PW91 gives zinc metatitanate (No. 12) a formation energy from the elements of -2.44 eV per atom. Experimentally, ZnTiO3 (R-3) has a formation enthalpy of -309.1 kcal/mol (298 K).